Task: estimate the r2SCAN+rVV10 with HSE06 band edges result for boron-site sodium in h-BN (remark: such peaks were too low in GaN).
Answer: emission peak if radiative (hole capture at charge -1) 1.60 eV